Simulation summary

formula, system, method, remark, result
bare Ta(110) surface, "Ta atom (in Cl4Ta; bonded to 4 Cl, and to Ta of the surface) of the adsorbed product of the step TaCl5 → TaCl4* + Cl*, adsorbate coverage of 0.81 per nm²", r2SCAN ΔSCF on r2SCAN+rVV10 geometries, "its lab check passed, but had no case like this; the product may have lower forms; less sure for a transition metal in a compound", BE(Ta 4f7/2) relative to the Fermi edge with single-line experimental calibration 23.19 eV; tantalum 4f7/2 core-electron binding energy shift (ΔCEBE) from the same level in the substrate 1.62 eV; Ta 4f7/2 BE shift from the substrate line (initial-state part only) 1.94 eV; ΔBE_final(Ta 4f7/2) vs. substrate peak -0.32 eV
"bare θ-TaN(0001), ending in Ta", "surface Ta atom (bonded to H and 3 N, and to Si of the adsorbate; level with the adsorbate-free surface's top heavy atom) beside reacted SiMe3(NMe2) (split into C4H12NSi (on Ta), CH2 (on Ta) and H (on Ta)), adsorbate coverage of 1.12 per nm²", RPBE ΔSCF on r2SCAN+rVV10 geometries, "its lab check passed, but had no case like this; the surface is metastable, as it has a lower form; its calibration, in a metal, may not carry over; other products may be lower", BE(Ta 4f7/2) relative to the Fermi edge with single-line experimental calibration 22.55 eV